Simulation summary

Formula & Space group & Case & Functional & Remark & Result \\
\hline
calcium mercury bromide CaHgBr₂ & R3̄m, rhombohedral & (112̄0) face, 10.4 Å slab & LDA & - & electron affinity (EA) 2.99 eV \\
ordered Hf₀.₅Zr₁.₅N₂O & Amm2, orthorhombic & - & MACE-MPA-0 (machine-learned potential) & - & E_form -2.14 eV atom⁻¹ \\
InCu5Ga2 & I4/mmm & - & HISS & - & calculated energy gap 0.00 eV \\
Pb₇S₃Se₄ & C2/m, monoclinic & (100) face, 8.6 Å slab & HSE06 & - & electron affinity (EA) 3.83 eV \\
Mn3WFe2B4 & Amm2 & - & PBEsol+DMFT & - & largest paramagnetic-state d-shell local moment at long times 1.477 μB; max. d-shell μ_inst 2.340 μB \\
CsTiO₆I & P312, trigonal & (112̄0) face, 5.2 Å slab & r²SCAN+D3(BJ) & - & γ_surf 0.63 J/m^2 \\
intermetallic Fe₃Co₂Ni₇ & C2, monoclinic & - & HSE06 & doubtful: it includes the strain energy of another functional's geometry & E_form -0.21 eV atom⁻¹ \\
intermetallic CaPd₂Ga₃ & P6/mmm, hexagonal & zinc substitutional on gallium (Zn_Ga), 1 out of 18 & r²SCAN+D3(BJ)-ATM & doubtful: it includes the strain energy of another functional's geometry & substitutional energy 0.16 eV \\
intermetallic Zr₂Ni₃CuGa₂ & P3m1, trigonal & - & SevenNet-0 (machine-learned potential) & - & E_form -0.53 eV atom⁻¹ \\
AgBrCl & Cm, monoclinic & 2D slab, 3-layer-thick film & HSE06+D3(BJ) & - & density of states within about 0.2 eV of the Fermi energy 0.672 states/eV per atom \\
W₆Mo₃Cr₃C₂N₁₀ & Cm, monoclinic & - & PET-OMat-S (machine-learned potential) & - & average volume per atom 9.7 Å³ per atom \\
calcium niobium bismuth oxide CaNbBi₂O₈ & Cmmm, orthorhombic & - & r2SCAN & - & unit-cell parameter a 6.919 angstrom; unit-cell edge length b 7.103 angstrom; lattice parameter c 6.763 angstrom; crystallographic density D_x 6.783 g cm⁻³; average nearest-neighbor distance 2.067 angstrom; min. internuclear distance 1.963 angstrom \\
strontium gold silicide SrAu₃Si₂ & P1̄, triclinic & aluminum substitutional on silicon (Al_Si) (6-fold site), 1 out of 8 & BLYP & - & density of states within about 0.4 eV of the Fermi energy 0.362 states/eV per atom \\
Ni3Fe & R-3m & (11-20) surface, 4.9 Å film & HSE12s & doubtful & work function 4.15 eV \\
fischesserite Ag₃AuSe₂ & - & mercury substitutional on gold (Hg_Au), 1 out of 4 & r2SCAN & - & unit-cell parameter a 10.04 angstrom; avg. dopant–NN distance (2 neighbors) 2.821 angstrom; relative change in volume per atom 0.101 % \\
intermetallic La₂Zn₇Ag & Amm2, orthorhombic & - & r2SCAN & - & density of states within about 0.4 eV of the Fermi energy 0.604 states/eV per atom \\